According to RPBE//rev-vdW-DF2, SiHSiH adsorbed on Ir(100) (remark: the same calculation in rev-vdW-DF2 missed its lab check; some starts fell apart, so it may be short-lived) has a formation energy w.r.t. SiH4(g) + H2(g) of -2.74 eV.